Formula  System  Theory  new H-As bond length in the product [angstrom]
otherwise clean GaAs(110)  reaction PHC(CH3)3* → PH* + H* + CH2C(CH3)2(g) (β-hydride elimination; the group's β H atom goes to a surface As atom that is three or more bonds from its site) at two bonded surface atoms (Ga-PHC(CH3)3 and As-H), 1.35 nm² cell  r²SCAN+rVV10  1.52